Task: estimate the r²SCAN+rVV10 result for the 197Au Mössbauer effect in AuK₂Cl₄ (P4/mmm, no. 123).
Answer: ΔEQ(Au) 2.49 mm/s, Vzz(Au) 23.4 ×10²¹ V/m² and quadrupole asymmetry parameter for gold 0.00